First-principles data

We ran revTPSS on MoP in Fm-3m (remark: doubtful: it includes the strain energy of another functional's geometry) and found that its energy relative to the WC type structure is 709.5 meV/atom.